DFT results

According to r2SCAN+rVV10 shifted to the HSE06 gap, K$_{3}$TlPa$_{2}$Te$_{6}$ [C2/m] has a refractive index at 589 nm (at 35° from c) of 2.49, a refractive index at 589 nm (at 6° from b) of 2.82 and a refractive index at 589 nm (at 49° from a) of 2.94. At the r2SCAN+rVV10 shifted to the HSE06 gap level, Cs3Ca2PuCl9 [P-3m1] shows a refractive index at 589 nm (across c) of 1.70 and a refractive index at 589 nm (along c) of 1.77. At the r2SCAN shifted to the HSE06 gap level, NaLi$_{2}$GaSb$_{2}$ [Pmc2$_{1}$] shows a refractive index at 589 nm (along a) of 4.30, a refractive index at 589 nm (along b) of 4.39 and a refractive index at 589 nm (along c) of 4.39. At the r2SCAN+U shifted to the HSE06 gap level, TlTiVF$_{6}$ [C2/c] shows a refractive index at 589 nm (nearly perpendicular to the ab plane) of 1.57, a refractive index at 589 nm (along b) of 1.59 and a refractive index at 589 nm (at 5° from a) of 1.61. According to r2SCAN+rVV10 shifted to the HSE06 gap, Cs$_{3}$Na$_{3}$MgBr$_{8}$ [R$\bar{3}$m] has a refractive index at 589 nm (across c) of 1.68 and a refractive index at 589 nm (along c) of 1.71. According to r2SCAN+rVV10 shifted to the HSE06 gap, Ba$_{4}$AsI$_{5}$ [C2/m] has a refractive index at 589 nm (perpendicular to the ab plane) of 2.19, a refractive index at 589 nm (along a) of 2.25 and a refractive index at 589 nm (along b) of 2.28. According to r2SCAN+rVV10 shifted to the HSE06 gap, ordered RbBr$_{0.5}$Cl$_{0.5}$ [R$\bar{3}$m] has a refractive index at 589 nm (across c) of 1.59 and a refractive index at 589 nm (along c) of 1.60. According to r2SCAN shifted to the HSE06 gap, TmPaN2Se [I4mm] has a refractive index at 589 nm (across c) of 3.31 and a refractive index at 589 nm (along c) of 2.91. At the r2SCAN+rVV10 shifted to the HSE06 gap level, C$_{19}$H$_{9}$F$_{6}$O$_{3}$P [R$\bar{3}$c] shows a refractive index at 589 nm (across c) of 2.27 and a refractive index at 589 nm (along c) of 1.48. According to r2SCAN+rVV10 shifted to the HSE06 gap, SnTe$_{2}$ (tin ditelluride) [I$\bar{4}$2d] has a refractive index at 589 nm (across c) of 4.50 and a refractive index at 589 nm (along c) of 3.12. At the r2SCAN shifted to the HSE06 gap level, CaGa$_{4}$O$_{7}$ [C2/c] shows a refractive index at 589 nm (at 6° from a) of 1.73, a refractive index at 589 nm (along b) of 1.75 and a refractive index at 589 nm (nearly perpendicular to the ab plane) of 1.76. According to r2SCAN+U shifted to the HSE06 gap, MgTaV$_{2}$O$_{6}$ [P1] has a refractive index at 589 nm (at 38° from a) of 0.85, a refractive index at 589 nm (at 39° from c) of 1.72 and a refractive index at 589 nm (nearly perpendicular to the ac plane) of 2.32. According to r2SCAN+U shifted to the HSE06 gap, FeHf$_{2}$F$_{11}$ [Ibam] has a refractive index at 589 nm (along a) of 1.54, a refractive index at 589 nm (along b) of 1.57 and a refractive index at 589 nm (along c) of 1.57. According to r2SCAN+U+rVV10 shifted to the HSE06 gap, NH$_{4}$FeCl$_{3}$ [P1] has a refractive index at 589 nm (at 59° from b) of 1.77, a refractive index at 589 nm (at 38° from b) of 1.79 and a refractive index at 589 nm (at 26° from a) of 1.81. At the r2SCAN+rVV10 shifted to the HSE06 gap level, K$_{3}$LiCe$_{3}$S$_{8}$ [R$\bar{3}$m] shows a refractive index at 589 nm (across c) of 3.14 and a refractive index at 589 nm (along c) of 2.37. According to r2SCAN+rVV10 shifted to the HSE06 gap, RbSb$_{3}$Se$_{5}$ [Pnma] has a refractive index at 589 nm (along a) of 4.42, a refractive index at 589 nm (along b) of 5.35 and a refractive index at 589 nm (along c) of 4.30. At the r2SCAN shifted to the HSE06 gap level, KNaCdO$_{2}$ [C2/c] shows a refractive index at 589 nm (at 3° from c) of 1.87, a refractive index at 589 nm (along b) of 1.91 and a refractive index at 589 nm (nearly perpendicular to the bc plane) of 1.94. According to r2SCAN+rVV10 shifted to the HSE06 gap, ZrRuI$_{6}$ [P31m] has a refractive index at 589 nm (across c) of 2.54 and a refractive index at 589 nm (along c) of 2.91. According to r2SCAN+rVV10 shifted to the HSE06 gap, C$_{16}$H$_{14}$N$_{4}$O [P2$_{1}$] has a refractive index at 589 nm (along b) of 1.72, a refractive index at 589 nm (at 30° from c) of 1.76 and a refractive index at 589 nm (at 36° from a) of 1.88. At the r2SCAN shifted to the HSE06 gap level, NaCuPS$_{4}$ [I4/mcm] shows a refractive index at 589 nm (across c) of 0.97 and a refractive index at 589 nm (along c) of 1.13. At the r2SCAN+rVV10 shifted to the HSE06 gap level, FrGdPo$_{2}$ [R$\bar{3}$m] shows a refractive index at 589 nm (across c) of 3.37 and a refractive index at 589 nm (along c) of 3.09. At the r2SCAN+rVV10 shifted to the HSE06 gap level, CsAgTe [P$\bar{6}$m2] shows a refractive index at 589 nm (across c) of 2.95 and a refractive index at 589 nm (along c) of 2.23. According to r2SCAN+rVV10 shifted to the HSE06 gap, BaYAgSeS$_{2}$ [Cmcm] has a refractive index at 589 nm (along a) of 2.63, a refractive index at 589 nm (along b) of 2.57 and a refractive index at 589 nm (along c) of 2.62. At the r2SCAN+rVV10 shifted to the HSE06 gap level, Cs$_{2}$Li$_{4}$BiAs [Pmm2] shows a refractive index at 589 nm (along a) of 2.91, a refractive index at 589 nm (along b) of 3.13 and a refractive index at 589 nm (along c) of 3.26.